Calculated properties

compound	space group	functional	result
Pd2Pt5Sn	Pbam	r2SCAN	mean Bader atomic volume of palladium 14.3 Å^3; mean Bader atomic volume of platinum 16.6 Å^3; mean Bader atomic volume of tin 13.6 Å^3
LiRhP4O12	C2/c	r2SCAN	hole mass 12° off the c-axis 17 m_0; b-axis hole mass mh,b 36 m_0; effective hole mass along a direction tilted 12° from the normal to the b–c plane 47 m_0